tetragonal Sc-Ag-In compound Sc3Ag2In in No. 123 was studied in DFT (PBEsol) (remark: without LO-TO splitting), where its top optical phonon equals 217 cm⁻¹.